Computed values

With DFT-PBE, we obtain for an isolated sheet of Ti2WSe3Te3 (remark: doubtful) a vacuum work function of 4.93 eV.
Calculations on the (001) surface of ε-FeSi [P213] (4.4 Å film) with DFT (LDA) (remark: doubtful) yield a vacuum work function of 4.94 eV.
Measurements on VC (Fm-3m) find a work function of 3.85 eV (298 K). Calculations on a (001)-oriented rocksalt vanadium carbide surface [Fm-3m] (10.3 Å thick layer) with DFT-PBEsol yield a vacuum work function of 4.30 eV.
With DFT-r2SCAN, we obtain for the (010) surface of HfTa2Nb2C5 [Imm2] (6.7 Å film) a vacuum work function of 3.38 eV.
With DFT-PBEsol, we obtain for an isolated sheet of NbW3Te4Se4 a vacuum work function of 4.99 eV.
Calculations on a (010)-oriented AuCuSn2 surface [Imm2] (15.8 Å thick layer) with DFT-PBEsol yield a vacuum work function of 4.53 eV.
With DFT-r2SCAN, we obtain for an isolated sheet of HfSnSe2Te2 [P2/m] (1 layer thick) a vacuum work function of 5.72 eV.
Calculations on a (111)-oriented L12 VPt3 surface (6.8 Å thick layer) with DFT-PBE yield a vacuum work function of 5.24 eV.
In the lab, Bi (rhombohedral, R-3m) shows a work function of 4.4 eV (photoelectric). Calculations on a (11-20)-oriented rhombohedral bismuth surface [R-3m] (11.5 Å thick layer) with DFT-PBEsol yield a vacuum work function of 4.10 eV.
With PBE+D3(BJ), we obtain for a sheet of CoSe [P4/nmm] (4 layers) a vacuum work function of 4.25 eV.
With DFT-PBEsol, we obtain for a film with its surfaces parallel to the (11-20) planes of tantalum diboride (approximately 9 Å thick, with Nb on the outermost Ta sites) a vacuum work function of 4.70 eV.
With DFT-PBEsol, we obtain for a film with its surfaces parallel to the (10-10) planes of diniobium carbide (≈8-Å-thick layer) a vacuum work function of 3.35 eV.
With optB88-vdW, we obtain for the (11-20) surface of VMoN2 [P-6m2] (5.6 Å film) a vacuum work function of 4.34 eV.
As measured, the (110) surface of Cu (Fm-3m) has a work function of 4.5 eV (single crystal, (110) face, angle-resolved photoemission). Calculations on a (110)-oriented copper surface (6.3 Å thick layer) with DFT-PBEsol yield a vacuum work function of 4.46 eV.
With DFT-PBEsol, we obtain for a (11-20)-oriented PbSiGe2 surface [R3m] (8.3 Å thick layer) a vacuum work function of 4.60 eV.
Calculations on a (110)-oriented HfTiN2 surface [P4/mmm] (6.6 Å thick layer) with RPBE yield a vacuum work function of 2.27 eV.
Calculations on a (001)-oriented W3Mo4 surface [C2/m] (10.5 Å thick layer) with DFT-PBE yield a vacuum work function of 3.81 eV.
Calculations on the (100) surface of CoP [Pnma] (10.0 Å film) with DFT (LDA) yield a vacuum work function of 5.35 eV.
Calculations on a (0001)-oriented InCu3O2 surface [R-3m] (9.7 Å thick layer) with DFT-PBEsol yield a vacuum work function of 4.71 eV.
In the lab, NbB2 (P6/mmm) shows a work function of 4.03 eV (extrapolated to 0 K from linear high-temperature dependence). Calculations on a (11-20)-oriented AlB2-type niobium diboride surface (6.2 Å thick layer) with DFT (LDA) yield a vacuum work function of 5.09 eV.
Calculations on the (11-20) surface of NiCuAl3 [P3m1] (4.1 Å film) with DFT-PBEsol yield a vacuum work function of 4.69 eV.
With DFT-PBE, we obtain for the (11-20) surface of α-NiS [P63/mmc] (5.1 Å film) a vacuum work function of 5.11 eV.
With DFT-PBEsol, we obtain for the (101) surface of CoNiSi4 [P4/mmm] (12.3 Å film) a vacuum work function of 4.96 eV.
Calculations on a film with its surfaces parallel to the (100) planes of Pd2GaSb (thickness t ≈ 7 Å (ordered-cell indices), Bi substitution at the outermost Sb sites) with r2SCAN+SOC yield a vacuum work function of 4.34 eV.
With DFT-PBE, we obtain for a sheet of MoReSe4 [C2/m] (2 layers) a vacuum work function of 4.15 eV.
Calculations on a (010)-oriented HfZrTiN3 surface [Imm2] (8.9 Å thick layer) with DFT-r2SCAN yield a vacuum work function of 2.16 eV.
With DFT-r2SCAN, we obtain for a (010)-oriented PdNiSi2 surface [P2_1/m] (5.1 Å thick layer) a vacuum work function of 4.59 eV.
As measured, VO2 (P21/c) has a work function of 4.81 eV. Calculations on a (100)-oriented rutile vanadium dioxide surface [P4_2/mnm] (4.6 Å thick layer) with DFT-PBE yield a vacuum work function of 5.48 eV.
With revPBE, we obtain for the (001) surface of NbIrSi [Pnma] (14.5 Å film) a vacuum work function of 3.96 eV.
Calculations on an isolated sheet of B2S2Te with DFT-PBE yield a vacuum work function of 3.61 eV.
Calculations on the (110) surface of TiGeSi [F222] (8.5 Å film) with DFT-PBEsol yield a vacuum work function of 4.07 eV.
With DFT-PBE, we obtain for the (001) surface of HfZr3O8 [Immm] (3.5 Å film) a vacuum work function of 5.72 eV.